First-principles data

Formula & System & Functional & Remark & Result \\
\hline
unsupported (101) nanosheet comprising 5 cationic layers of t-ZrO$_{2}$ (P42/nmc) & hkl for a 3.6 × 3.6 × 5.2 Å cell, adsorbate-free, in-plane cell optimized, areas quoted as cleaved & r²SCAN+rVV10 & not checked against measurements & average bond length of 3-fold coordinated surface O 2.20 Å; mean QTAIM charge of surface O with 3 nearest-neighbour cations -1.34 e; average bond length of 4-fold coordinated surface O 2.19 Å; mean QTAIM charge of surface O with 4 nearest-neighbour cations -1.34 e \\
free-standing HfO$_{2}$ slab (parent phase: monoclinic P21/c, orientation: ($\bar{1}$11), cation layers: 5) & adsorbate density 2 H$_{2}$O/44 Å² on each face & r²SCAN+rVV10 & not checked against measurements & average bond length of 3-fold coordinated surface O 2.12 Å; mean QTAIM charge of surface O with 3 nearest-neighbour cations -1.32 e; average bond length of 4-fold coordinated surface O 2.17 Å; mean QTAIM charge of surface O with 4 nearest-neighbour cations -1.35 e; average M–OH bond length for surface OH coordinated to 1 cation 2.08 Å; average Bader charge of surface OH bonded to 1 cation -0.69 e \\
free-standing Hf$_{0.5}$Zr$_{0.5}$O$_{2}$ slab (parent phase: monoclinic P21/c, orientation: (111), cation layers: 5) & Hf/Zr alternating plane by plane, after adsorption of 3 H$_{2}$O per side per 49 Å² cell & r²SCAN+rVV10 & not checked against measurements; sensitive to the arrangement of H & average bond length of 3-fold coordinated O at the surface with the lower vacuum level 2.13 Å; average net charge from Bader partitioning for oxygen bonded to 3 cations at the surface with the lower vacuum energy level -1.32 e; average bond length of 4-fold coordinated O at the surface with the lower vacuum level 2.18 Å; average net charge from Bader partitioning for oxygen bonded to 4 cations at the surface with the lower vacuum energy level -1.36 e; average bond length d of OH with 1 cation neighbor on the lower-vacuum-level side 2.11 Å; mean Bader charge on OH coordinated to 1 cation on the lower-vacuum-level side -0.68 e \\